Computed values

Calculations on CoNiCu3 (space group Imm2) (at 20 GPa) with OFR2 yield a magnetic moment per atom of 0.38 μB/atom.

With HSE06 hybrid DFT, we obtain for triclinic CuMoSe4 (space group P-1, #2) an average DOS within approximately ±0.4 eV of the Fermi level of 0.381 states/eV per atom.